First-principles data

Compound & Space group & Method & Result \\
\hline
Cr₂MgO₆ & #38 & r2SCAN+U & EFG Vzz (Mg) 1.42 ×10²¹ V/m²; magnesium electric field gradient (EFG) asymmetry parameter 0.91; modulus of the magnesium nuclear quadrupole coupling e²Qq/h 6.85 MHz; Mg NQR frequency ν_NQR (highest line) 1.84 MHz \\
GaAu₆Ag₂ & #71 & r2SCAN & absorption cross section per unit volume of a small sphere in water from 400 to 700 nm 25 μm²/μm³; absorption cross section per unit volume of a small sphere in water from 700 to 1350 nm 3.2 μm²/μm³ \\